DFT results

formula; space group; case; theory; remark; result
YInF6; Fm-3m; Sn replacing In (Sn_In); r²SCAN with HSE06 band edges; -; "transition level above valence band (+1/-1) 6.23 eV; transition level below conduction band (+1/-1) 2.06 eV"
Sr3GeO5; P4/ncc; Al on Ge's site; HSE; further charges may be stable; "transition level above valence band (0/-1) 0.61 eV; transition level below conduction band (0/-1) 4.02 eV"